First-principles data

According to r²SCAN with independent particles and r²SCAN's gap, where absorption reaches 1 per μm, trigonal BaMgBiH (space group P3m1) (remark: by direct transitions alone, 0.25 eV above the indirect gap) has a photon energy at which absorption reaches 1 per μm of 2.12 eV.
According to rev-vdW-DF2, hexagonal HfReSi (space group P-62m) has a theoretical band gap of 0.00 eV.